At the r2SCAN+rVV10 level, the reaction HfCp(NMe2)3 → Hf(C5H5)(NMe2)2* + NMe2* (HfCp(NMe2)3 = (cyclopentadienyl)tris(dimethylamido)hafnium) at a full inhibitor layer of butanoic acid (bound by nPrCOOH → C4H7O2* + ½ H2; 6.1 per nm²), less one molecule per cell, on bare Cu(111) (1.48 nm² cell) (remark: a surface atom is drawn up, over an unknown barrier; an unconfirmed saddle) shows a reacting Hf-N distance at the transition state of 3.58 Å and a reacting N-Cu distance at the transition state of 1.83 Å.

According to r2SCAN+rVV10, the reaction Hf(NMe2)4 → Hf(NMe2)3* + NMe2* (Hf(NMe2)4 = tetrakis(dimethylamido)hafnium) at a full inhibitor layer of (3-aminopropyl)triethoxysilane (bound by APTES → SiC7H18NO2* + C2H5O*; 1.3 per nm²) on clean W(110) (surface cell area 1.48 nm²) (remark: an unconfirmed saddle; the reference layer relaxed to a lower form) has a reacting Hf-N distance at the transition state of 3.29 Å and a reacting N-W distance at the transition state of 2.11 Å.

According to r2SCAN+rVV10, the reaction [C5H14NSi]* + HfCl4 → Cl* + [C5H14NSi]HfCl3* at a full inhibitor layer of (dimethylamino)trimethylsilane (bound by SiMe3(NMe2) → SiC5H14N* + ½ H2; 2.0 per nm²) on bare Rh(111) (0.99 nm² cell) (remark: r2SCAN+rVV10's magnetism here may be an artefact) has a reacting Hf-N distance at the transition state of 2.18 Å, a reacting Hf-Cl distance at the transition state of 3.66 Å and a reacting Cl-Rh distance at the transition state of 4.30 Å.

At the r2SCAN+rVV10 level, the reaction [C12H28NSi]* + HfCl4 → Cl* + [C12H28NSi]HfCl3* at a full inhibitor layer of (dimethylamino)dimethyl(octyl)silane (bound by SiMe2(nOct)(NMe2) → SiC12H28N* + ½ H2; 1.9 per nm²) on clean Ru(0001) (surface cell area 1.57 nm²) (remark: an unconfirmed saddle) shows a reacting Hf-N distance at the transition state of 2.17 Å, a reacting Hf-Cl distance at the transition state of 3.58 Å and a reacting Cl-Ru distance at the transition state of 2.51 Å.